Computed values

[DD-PBE0] N on O's site in amorphous In-Ga-Zn oxide (In:Ga:Zn = 1:4:1), at an O site originally bonded to Ga at 1.83 Å, Ga at 1.87 Å, Ga at 1.97 Å (remark: a learned potential made the glass; not checked against measurements, and a related check on crystals missed; a single hole may be bound too weakly; one site in one model): trap depth Ec − Et (0/+) = 1.77 eV, trap depth Ec − Et (-/0) = 1.83 eV, trap level Et − Ev (0/+) = 2.36 eV, trap level Et − Ev (-/0) = 2.30 eV
[r2SCAN] amorphous InGaZnO4 (quenching rate = 270 K/ps) with one O atom replaced by N, on O site, pre-defect bond distances to Ga/In/In = 1.82/2.13/2.18 Å (remark: a learned potential made the glass; not checked against measurements, and a related check on crystals missed; the RPA puts such levels lower in energy; one site in one model): trap depth Ec − Et (-/+) = 0.53 eV